{"formula": "amorphous oxide of Ga and Zn in the atomic ratio 1:1", "case": "Zn atom (bonded to 4 O; 3.55 Å from the defect) at an O vacancy (charge +2; the missing O was bonded to 3 Ga; nearest metals Ga at 1.8 Å, Ga at 1.8 Å, Ga at 2.3 Å, Zn at 3.3 Å and Zn at 3.4 Å)", "xc": "LAK on r2SCAN geometries", "remark": "such values missed their lab check; a learned potential made the glass; includes a lasting rearrangement of the glass", "zinc-67 quadrupolar coupling C_Q [MHz]": 21.7}
{"formula": "amorphous In-Zn oxide (In:Zn = 5:1)", "case": "Zn atom (bonded to 4 O at 1.94 to 2.05 Å), defect-free, quenched sample 6", "xc": "r²SCAN", "remark": "such values missed their lab check; a learned potential made the glass", "zinc-67 quadrupolar coupling C_Q [MHz]": -20.8, "EFG asymmetry parameter η": 0.44}
{"formula": "amorphous Ga-Zn oxide (Ga:Zn = 2:1)", "case": "Zn atom (bonded to 4 O; 3.49 Å from the defect) at interstitial H (charge -1; as H on metal; nearest metals Zn at 1.7 Å, Zn at 1.7 Å, Ga at 2.5 Å, Ga at 3.1 Å and Ga at 3.3 Å)", "xc": "LAK on r2SCAN geometries", "remark": "such values missed their lab check; a learned potential made the glass; usually not the lowest form at this charge; includes a lasting rearrangement of the glass; the sign means little, as η is near 1", "zinc-67 quadrupolar coupling C_Q [MHz]": -14.0}
{"formula": "amorphous multicomponent oxide with In, Ga and Zn cations in a mole ratio of 1:3:6", "case": "Zn atom (bonded to 4 O; 2.75 Å from the defect) at an O vacancy (charge 0; the missing O was bonded to 1 In, 1 Ga and 2 Zn; nearest metals Zn at 1.6 Å, Zn at 1.7 Å, In at 2.2 Å, Ga at 2.4 Å and Zn at 2.8 Å)", "xc": "r²SCAN", "remark": "such values missed their lab check; a learned potential made the glass", "zinc-67 quadrupolar coupling C_Q [MHz]": 28.8, "EFG asymmetry parameter η": 0.28}
{"formula": "amorphous oxide of Ga and Zn in the atomic ratio 1:5", "case": "Zn atom (bonded to 3 O and 1 H; to 4 O without the defect; 1.54 Å from the defect) at an O vacancy holding one H (charge -1; as H on metal; the missing O was bonded to 1 Ga and 2 Zn; nearest metals Ga at 1.5 Å, Zn at 1.5 Å, Zn at 1.9 Å, Zn at 3.1 Å and Zn at 3.2 Å)", "xc": "LAK on r2SCAN geometries", "remark": "such values missed their lab check; a learned potential made the glass; it may ionize in a larger cell; metals trap two of the electrons, and in HSE06 such forms are almost never as stable as charge +1", "zinc-67 quadrupolar coupling C_Q [MHz]": 17.9}
{"formula": "amorphous multicomponent oxide with In, Ga and Zn cations in a mole ratio of 1:1:2", "case": "Zn atom (bonded to 5 O; 2.68 Å from the defect) at an O vacancy (charge +2; the missing O was bonded to 4 Zn; nearest metals Zn at 1.9 Å, Zn at 2.2 Å, Zn at 2.4 Å, Zn at 2.7 Å and Zn at 2.9 Å)", "xc": "HSE06 on r2SCAN geometries", "remark": "such values missed their lab check; a learned potential made the glass", "zinc-67 quadrupolar coupling C_Q [MHz]": 14.8}
{"formula": "amorphous oxide of In and Zn in the atomic ratio 1:2", "case": "Zn atom (bonded to 4 O at 1.93 to 2.04 Å), defect-free, quenched sample 7", "xc": "r²SCAN", "remark": "such values missed their lab check; a learned potential made the glass", "zinc-67 quadrupolar coupling C_Q [MHz]": -17.2, "EFG asymmetry parameter η": 0.62}
{"formula": "amorphous oxide of In and Zn in the atomic ratio 1:5", "case": "Zn atom (bonded to 4 O; 3.94 Å from the defect) at an O vacancy holding one H (charge -1; as H on metal; the missing O was bonded to 2 In and 2 Zn; nearest metals Zn at 1.8 Å, Zn at 2.0 Å, In at 2.3 Å, In at 2.7 Å and Zn at 3.4 Å)", "xc": "LAK on r2SCAN geometries", "remark": "such values missed their lab check; a learned potential made the glass; it may ionize in a larger cell; metals trap two of the electrons, and in HSE06 such forms are almost never as stable as charge +1", "zinc-67 quadrupolar coupling C_Q [MHz]": -15.5}